DFT results

NiAl (space group Pm-3m) (in shear on (110) along [1-10], other stresses relaxed) was studied in GGA-PBEsol, where its true shear stress (at 42% shear strain) equals 15.8 GPa and its true shear stress (at 45.5% shear strain) equals 18.0 GPa. tungsten carbide (space group #187) (WC-type structure, in shear on (0001) along [2-1-10], other stresses relaxed) was studied in r²SCAN, where its true shear stress (at 1.4% shear strain) equals 4.44 GPa, its true shear stress (at 3.5% shear strain) equals 11.0 GPa, its true shear stress (at 7% shear strain) equals 21.4 GPa, its true shear stress (at 10.5% shear strain) equals 30.7 GPa and its true shear stress (at 14% shear strain) equals 38.0 GPa. Within r²SCAN, indium nitride (space group #186) (wurtzite structure, in shear on (10-10) along [-12-10], other stresses relaxed) is found to have a true shear stress (at 1.4% shear strain) of 0.79 GPa, a true shear stress (at 3.5% shear strain) of 1.97 GPa, a true shear stress (at 7% shear strain) of 3.84 GPa, a true shear stress (at 10.5% shear strain) of 5.55 GPa, a true shear stress (at 14% shear strain) of 7.00 GPa and a true shear stress (at 17.5% shear strain) of 8.14 GPa. Within RPBE, nickel disilicide (space group #225) (fluorite-type structure, in shear on (001) along [100], other stresses relaxed) is found to have a true shear stress (at 19.2% shear strain) of 8.02 GPa, a true shear stress (at 20.1% shear strain) of 7.98 GPa, a true shear stress (at 21% shear strain) of 8.00 GPa, a true shear stress (at 24.5% shear strain) of 8.30 GPa, a true shear stress (at 26.2% shear strain) of 8.14 GPa and a true shear stress (at 28% shear strain) of 7.92 GPa.